Computed values

At the PBEsol ΔSCF on r2SCAN+rVV10 geometries level, a surface Al atom (bonded to 3 N and F; 1.8 Å below the adsorbate-free surface's top heavy atom) beside intact adsorbed TiCl4 on AlN(0001), with three F for every four top Al atoms (coverage 1.00 per nm²) (remark: its lab check passed, but had no case like this; the slab has an unscreened polarization field; the slab's own field lowers the top's lines by roughly 0.55 eV against the substrate's; a bond of the surface opens) shows an Al 2p3/2 chemical shift referenced to the substrate's own Al 2p3/2 line of 0.82 eV.

According to HSE06 ΔSCF on r2SCAN+rVV10 geometries, an Al atom (bonded to 3 C, and to N of the surface) of intact adsorbed AlMe3 on β-Si3N4(10-10) with 4.5 NH2 and 4.5 NH per nm² (coverage 0.76 per nm²) (remark: not checked against measurements) has a XPS chemical shift of Al 2p3/2 with respect to Al bound to 3 C in gaseous trimethylaluminium of -2.85 eV.

According to HSE06 ΔSCF on r2SCAN+rVV10 geometries, an Al atom (in C2H6Al; bonded to 2 C, and to 2 O of the surface) of the adsorbed product of the step O-H* + AlMe3 → O-AlMe2* + CH4 on hydroxylated monoclinic HfO2(-111), with 2.3 terminal OH and 2.3 bridging OH per nm² (coverage 0.76 per nm²) (remark: not checked against measurements; the product may have lower forms) has a XPS chemical shift of Al 2p3/2 with respect to Al bound to 3 C in gaseous trimethylaluminium of -1.26 eV.

According to r2SCAN ΔSCF on r2SCAN+rVV10 geometries, a surface Al atom (bonded to 3 O, and to F of the adsorbate; 0.2 Å below the adsorbate-free surface's top heavy atom) beside reacted WF6 (split into F5W (on Al and O) and F (on Al)) on Al2O3 (amorphous, bare surface) (coverage 0.90 × 10¹⁴ cm⁻²) (remark: its lab check passed, but had no case like this; one small patch, and a learned potential made the glass; other products may be lower) has an Al 2p3/2 chemical shift referenced to the substrate's own Al 2p3/2 line of 0.49 eV, an Al 2p3/2 initial-state shift vs. the substrate line of 0.10 eV and an Al 2p3/2 XPS shift due to final-state effects, measured from the substrate's own peak of 0.39 eV.